Computed values

* Au2 Cu1 Ta1 Te4 (space group P4̄2m, no. 111), (100) face: r²SCAN+rVV10 (remark: may be polar) surface energy 0.58 J/m²
* Ac1 Ge3 (space group R3̄m, no. 166), (011̄5) face: r2SCAN meta-GGA (remark: perhaps lowered by a distortion) surface energy 0.55 J/m²
* ThFe4P2 (space group P42/mnm), (221) surface: r2SCAN meta-GGA surface energy 1.56 J/m²
* Ag₂Se (silver(I) selenide) (space group P2₁/c, no. 14), (102) face: r2SCAN meta-GGA surface energy 0.33 J/m²
* beta-hafnium, (111) face: r2SCAN meta-GGA (remark: perhaps lowered by a distortion) surface energy 1.54 J/m²
* Ba12 Be1 Ca7 Mo8 O48 Sr4 (space group Cm, no. 8), (001) face: r2SCAN meta-GGA (remark: perhaps lowered by a distortion) surface energy 0.94 J/m²
* Al1 Ni1 Si1 (space group R3̄m, no. 166), (112̄3) face, NM calculation: r2SCAN meta-GGA surface energy 1.74 J/m²
* Al9 Ir2 La1 (space group P6/mmm, no. 191), (202̄1) face: r2SCAN meta-GGA surface energy 1.22 J/m²
* N1 O1 Y4 (space group P2₁/m, no. 11), (001) face: r2SCAN meta-GGA surface energy 0.98 J/m²
* Cs1 Te4 Y1 (space group P4/nbm, no. 125), (001) face: r²SCAN+rVV10 surface energy 0.35 J/m²
* Nb1 Ni8 (space group I4/mmm, no. 139), (411) face: r2SCAN meta-GGA surface energy 2.50 J/m²
* AcI3 (space group P63/m), (11-20) surface: r²SCAN+rVV10 surface energy 0.21 J/m²
* ZrTi2N3 (space group P-3m1), (10-12) surface: r2SCAN meta-GGA surface energy 1.45 J/m²
* Cd14 Sn1 Te16 (space group Cm, no. 8), (010) face: r²SCAN+rVV10 surface energy 0.43 J/m²
* Ag1 P1 Se1 (space group Pnma, no. 62), (211) face: r2SCAN meta-GGA surface energy 0.32 J/m²
* La2Zr3Ru2SnTe (space group P4/nmm), (001) surface: r2SCAN meta-GGA surface energy 0.37 J/m²